Simulation summary

HSE06 on r²SCAN geometries run on non-crystalline In–Ga–Zn oxide with [In]:[Ga]:[Zn] = 2:3:1, O atom (bonded to 1 In and 2 Ga; 2.84 Å from the defect) at interstitial H (charge +1; as a hydroxyl; nearest metals Ga at 2.3 Å, Ga at 2.6 Å, In at 2.6 Å, In at 3.0 Å and Ga at 3.0 Å) (remark: such values missed their lab check; a learned potential made the glass) finished: quadrupole coupling C_Q of ¹⁷O = 5.46 MHz